Calculated properties

Formula & Space group & System & Functional & WF [eV] \\
\hline
Ta5NiRu6 & Immm & (011) surface, no spin & r2SCAN & 4.22 \\